| formula | symmetry | case | method | remark | result |
|---|---|---|---|---|---|
| Ca2CuO3 | Immm | Br substitutional on O (next to 1 Cu), substituted fraction x = 1/15 | DFT (r2SCAN) | - | density of states within about 0.4 eV of the Fermi level 0.176 states/eV per atom |
| Sc5BiTe4 | Immm | - | hybrid DFT (HSE06) | - | density of states within about 0.4 eV of the Fermi level 0.563 states/eV per atom |
| La2Zn3AlGe4 | P-4m2 | - | DFT (PBEsol) | doubtful | density of states within about 0.4 eV of the Fermi level 0.369 states/eV per atom |
| MgYZn4 | P6/mmm | - | hybrid DFT (HSE06) | - | density of states within about 0.4 eV of the Fermi level 0.406 states/eV per atom |
| Ti2TaSb | P42/mmc | Hf substitutional on Ta, substituted fraction x = 1/8 | MS-PBEl | - | density of states within about 0.4 eV of the Fermi level 1.248 states/eV per atom |
| Ta2WSn | Ama2 | - | vdW-DF-cx | - | density of states within about 0.4 eV of the Fermi level 0.539 states/eV per atom |
| HfCuGaAl | Pmmm | - | rev-vdW-DF2 | - | density of states within about 0.4 eV of the Fermi level 0.355 states/eV per atom |
| Zr6PdIn | Pm-3 | Pb substituting for In, 1 in 4 | hybrid DFT (HSE06) | - | density of states within about 0.4 eV of the Fermi level 0.780 states/eV per atom |
| ZrTi2Fe3 | P4/mmm | neutral vacancy on the Fe sublattice (next to 6 Fe, 4 Ti and 4 Zr), 54-atom simulation cell | hybrid DFT (HSE06) | doubtful | density of states within about 0.4 eV of the Fermi level 0.193 states/eV per atom |
| Pt3Se4 | R-3m | I substitutional on Se (site 2 of 2), substituted fraction x = 1/16 | rVV10 | - | density of states within about 0.4 eV of the Fermi level 0.365 states/eV per atom |
| Ni5GeS2 | I4/mmm | - | rVV10 | - | density of states within about 0.4 eV of the Fermi level 0.648 states/eV per atom |
| LaPdAl11 | P-1 | - | OFR2 | - | density of states within about 0.4 eV of the Fermi level 0.429 states/eV per atom |
| Ag2Al | P-62m | - | r2SCAN-L | - | density of states within about 0.4 eV of the Fermi level 0.273 states/eV per atom |
| Li2CdCoN2 | Cm | - | AM05 | - | density of states within about 0.4 eV of the Fermi level 0.511 states/eV per atom |
| Zr3Ni4Si2 | P31m | neutral vacancy on the Ni sublattice (12-fold site), 27-atom simulation cell | HSE12s+SOC | - | density of states within about 0.4 eV of the Fermi level 0.558 states/eV per atom |
| alpha-Cr | - | neutral Cr self-interstitial, 32-atom simulation cell | DFT (PBEsol) | - | density of states within about 0.4 eV of the Fermi level 0.819 states/eV per atom |
| MgAu5Bi | P4/mmm | - | hybrid DFT (HSE06) | - | density of states within about 0.4 eV of the Fermi level 0.307 states/eV per atom |
| L21 UNi2In | - | Zr substitutional on U, substituted fraction x = 1/8 | rVV10 | - | density of states within about 0.4 eV of the Fermi level 1.481 states/eV per atom |
| Sc4ZrN4 | I4/m | - | HSEsol+SOC | - | density of states within about 0.4 eV of the Fermi level 0.278 states/eV per atom |
| ScCu9In2 | C2/m | neutral vacancy on the Cu sublattice (site 3 of 3), 36-atom simulation cell | HSE12s | - | density of states within about 0.4 eV of the Fermi level 0.392 states/eV per atom |
| ScTi3Fe8 | R3m | Cu substitutional on Fe (site 1 of 4), substituted fraction x = 1/24 | DFT (r2SCAN) | doubtful | density of states within about 0.4 eV of the Fermi level 0.625 states/eV per atom; spin polarisation near the Fermi level -20.69 %; net spin moment of the cell 38.11 μB; largest spin moment on one atom 2.551 μB |
| L12 AuCu3 | Pm-3m | Bi substitutional on Au, substituted fraction x = 1/8 | hybrid DFT (HSE06) | - | density of states within about 0.4 eV of the Fermi level 0.224 states/eV per atom |
| Y2ZnSb4 | P-4m2 | neutral vacancy on the Sb sublattice (site 2 of 3), 28-atom simulation cell | r2SCAN+SOC | - | density of states within about 0.4 eV of the Fermi level 0.306 states/eV per atom |
| Zr5Ti4Ir4 | I4/m | - | DFT (PBEsol) | - | density of states within about 0.4 eV of the Fermi level 1.019 states/eV per atom; shear modulus (Hill average) 42.44 GPa; Young's modulus (Hill average) 116.9 GPa; elastic constant C11 196.4 GPa; elastic constant C12 143.6 GPa; elastic constant C13 134.6 GPa |
| SrMg2Ag2Sn2 | R-3m | neutral Sn self-interstitial, 28-atom simulation cell | DFT (PBEsol) | - | density of states within about 0.4 eV of the Fermi level 0.274 states/eV per atom |
| HfNbTi2O8 | Immm | - | DFT (PBEsol) | - | density of states within about 0.4 eV of the Fermi level 0.462 states/eV per atom; spin polarisation near the Fermi level 25.52 %; largest spin moment on one atom 0.195 μB |
| ZrPd3Ge3Si | Pm | neutral vacancy on the Ge sublattice (next to 4 Ge, 5 Pd and 1 Zr), 32-atom simulation cell | HSE12 | - | density of states within about 0.4 eV of the Fermi level 0.357 states/eV per atom |
| CaIn6Ga | P4/mmm | neutral vacancy on the In sublattice (site 1 of 2), 32-atom simulation cell | SG4 | - | density of states within about 0.4 eV of the Fermi level 0.480 states/eV per atom |
| Hf3Ta2NbC6 | P-3m1 | neutral vacancy on the Hf sublattice (site 1 of 2), 36-atom simulation cell | DFT (r2SCAN) | - | density of states within about 0.4 eV of the Fermi level 0.228 states/eV per atom |
| PuOF | P4/nmm | - | BEEF-vdW | doubtful | density of states within about 0.4 eV of the Fermi level 1.326 states/eV per atom; spin polarisation near the Fermi level 100 % |
| Zr2Ir | I4/mcm | neutral Ir interstitial, 24-atom cell | DFT (r2SCAN) | - | density of states within about 0.4 eV of the Fermi level 0.887 states/eV per atom |
| TiSe2 | P63/mmc | - | r2SCAN+rVV10 | - | density of states within about 0.4 eV of the Fermi level 0.443 states/eV per atom |